CaRh2O4 in Fd-3m, +4.5% uniaxial strain along [111], other dimensions held
functional: HSE06@PBE
computed smallest direct gap: 2.849 eV

AlBNSb in Pmm2, at 4.5 GPa
functional: r2SCAN+D4
remark: doubtful: the cells may differ in a second way, such as a distortion that only some of them made, so their differences needn't come from the stated change
density of states within about 0.2 eV of the Fermi level: 0.262 states/eV per atom

tetragonal MgPd$_{2}$Sn$_{2}$ in P4/nmm, #129, at the lattice parameters of EuPd$_{2}$Sn$_{2}$
functional: DFT-PBEsol
computed band gap: 0.0 eV

AuTe2I in Pmma, (001) plane strained biaxially by +1.2%
functional: DFT-r2SCAN
computed band gap: 0.0 eV

orthorhombic Nb$_{2}$WCrN$_{4}$ in Amm2, #38, -1% biaxial strain parallel to (001)
functional: DFT-PBEsol
lattice constant a: 2.841 Å
lattice constant b: 5.537 Å
lattice constant c: 9.945 Å
density: 10.14 g/cm³
mean distance to the nearest neighbour: 2.135 Å
shortest distance from N to its first shell of neighbours: 2.121 Å

tetragonal BaSi$_{2}$ in I4/mmm, #139
functional: DFT-PBE
density of states within about 0.2 eV of the Fermi level: 0.386 states/eV per atom
mean Fermi velocity: 8.510 10⁵ m/s
energy relative to the Pnma structure: 293.7 meV/atom

ZrRuN2 in P4/mmm, on the lattice of ZrCrN2
functional: DFT-PBEsol
density of states within about 0.2 eV of the Fermi level: 0.730 states/eV per atom
mean Fermi velocity: 3.298 10⁵ m/s
spin polarisation near the Fermi level: -21.40 %
shear modulus (Hill average): 88.95 GPa
Young's modulus (Hill average): 244.2 GPa
elastic constant C11: 449.9 GPa

monoclinic Cd$_{3}$Mg$_{3}$S$_{5}$Se in Cm, #8
functional: PET-OMat-S (machine-learned potential)
lowest optical phonon at the zone centre (negative if imaginary): 42.08 cm⁻¹